{"compound": "In3PAs2", "space_group": "C2221", "method": "SCAN", "remark": "doubtful: it includes the strain energy of another functional's geometry", "ΔHf [eV per atom]": -0.32}
{"compound": "InGaAlSb3", "space_group": "P3m1", "method": "MACE-MPA-0+D3(BJ) (machine-learned potential)", "ΔHf [eV per atom]": -0.07}